{"compound": "CaCl2-type VO2", "space_group": "Pnnm", "method": "SCAN", "net spin moment [μB/atom]": 0.33}
{"compound": "Mn2Ge2Se3Te", "space_group": "Pm", "method": "SCAN", "net spin moment [μB/atom]": 1.24}
{"compound": "La2RuCuSb4", "space_group": "P-4m2", "method": "PBE", "net spin moment [μB/atom]": 0.04}
{"compound": "rock-salt NiO", "system": "+2% biaxial strain in the (001) plane", "method": "PBEsol", "remark": "not the ground state", "net spin moment [μB/atom]": 0.61}
{"compound": "Nd2NiO4", "space_group": "I4/mmm, #139", "method": "HSEsol", "remark": "not the ground state", "net spin moment [μB/atom]": 1.14}
{"compound": "Fe4Ni", "space_group": "R-3m, #166", "method": "PBEsol", "net spin moment [μB/atom]": 2.21, "lab value": "Fe0.8Ni0.2 (alloy): saturation moment per atom 2.22 μB"}
{"compound": "rutile MoO2", "space_group": "P42/mnm", "system": "-1% uniaxial strain along [110]", "method": "PBE", "net spin moment [μB/atom]": 0.67}
{"compound": "Heusler GeMnPd2", "space_group": "Fm-3m, #225", "method": "PBEsol", "net spin moment [μB/atom]": 1.02, "lab value": "saturation moment per atom 0.8 μB"}
{"compound": "Fe4Ni3Pt", "space_group": "Cmmm, #65", "system": "+2% uniaxial strain along [010]", "method": "PBEsol", "net spin moment [μB/atom]": 1.62}
{"compound": "F16Li10Mn3", "space_group": "R-3m, #166", "method": "PBE+U", "net spin moment [μB/atom]": 0.17}
{"compound": "CrNbO4", "space_group": "Cmmm, #65", "method": "HSE06", "net spin moment [μB/atom]": 0.50}
{"compound": "HfO8TaTi2", "space_group": "Pm, #6", "system": "on the lattice of HfTi2VO8", "method": "HSE06", "net spin moment [μB/atom]": 0.08}